We ran r2SCAN+rVV10 on TaW<sub>3</sub>Se<sub>5</sub>Te<sub>3</sub> (P3m1) and found that its lattice constant a is 3.424 Å and its cell length c is 26.95 Å.
When lead on the vanadium site (Pb<sub>V</sub>) in MgV<sub>2</sub>O<sub>4</sub> (I4<sub>1</sub>/amd) (1 in 8) is calculated with PBEsol, the substitution energy E<sub>sub</sub> is 4.43 eV.
When the (001) face of KAuS<sub>3</sub> (C2/c) (6.9 Å film) is calculated with HISS, the theoretical minimum direct band gap is 3.723 eV.
When Mn<sub>3</sub>Fe<sub>3</sub>Ni (R3m) is calculated with r2SCAN (remark: doubtful: the cell may not be fully relaxed), the lattice constant a is 4.056 Å and the cell length c is 17.69 Å.
We ran PBEsol on Ti<sub>2</sub>AlO<sub>5</sub> (Cmcm) and found that its E<sub>f</sub> is -3.06 eV/atom.
We ran AM05 on Nb3Mo4 (R3m) and found that its density of states within about 0.4 eV of the Fermi energy is 0.574 states/eV per atom.
We ran r2SCAN+SOC on indium on the gold site (In<sub>Au</sub>) in Ca<sub>2</sub>Pd<sub>3</sub>AuSi<sub>4</sub> (P-4m2) (1 in 4) and found that its density of states within about 0.4 eV of the Fermi energy is 0.420 states/eV per atom.
When neutral lanthanum on the nickel site (La<sub>Ni</sub>) (site 2 of 3) in ordered LaNi<sub>2</sub>Ge<sub>0.5</sub>Si<sub>1.5</sub> (P-4m2) (30-atom cell) is calculated with r2SCAN, the density of states within about 0.4 eV of the Fermi energy is 0.500 states/eV per atom.
When Ta<sub>2</sub>Ge (Pnma) is calculated with r2SCAN, the volume per atom is 16.9 Å^3/atom.
When zinc on the gallium site (Zn<sub>Ga</sub>) in Ga<sub>2</sub>S<sub>3</sub> (I4<sub>1</sub>md) (1 in 16) is calculated with PBEsol, the theoretical largest energy gap near the Fermi level is 2.404 eV and the theoretical energy separation between the highest filled and lowest empty states is 0.000 eV. As measured, undoped Ga2S3 (Cc) has a band gap of 2.8 eV.
When Rh2Pt (I4/mmm) is calculated with WC (remark: doubtful: it includes the strain energy of another functional's geometry), the E<sub>f</sub> is -0.02 eV/atom.
When the (010) face of ordered Cd<sub>0.6</sub>Hg<sub>0.4</sub>Se<sub>0.4</sub>Te<sub>0.6</sub> (Cm) (6.7 Å film) is calculated with PBEsol, the theoretical minimum direct band gap is 1.118 eV.